Simulation summary

- β-Si3N4(10-10) surface with 4.5 NH2 and 4.5 NH groups per nm², intact adsorbed ZrCl4, surface coverage 0.76 nm⁻²: r2SCAN on r2SCAN+rVV10 geometries change in the vacuum energy level from the adsorbate-free to the adsorbate-covered surface 1.64 eV
- Ge(100)-p(2×2) (clean, buckled dimers), intact adsorbed AlEt3, surface coverage 0.78 nm⁻²: r2SCAN on r2SCAN+rVV10 geometries (remark: at best metastable, as a reacted form is lower) change in the vacuum energy level from the adsorbate-free to the adsorbate-covered surface 0.02 eV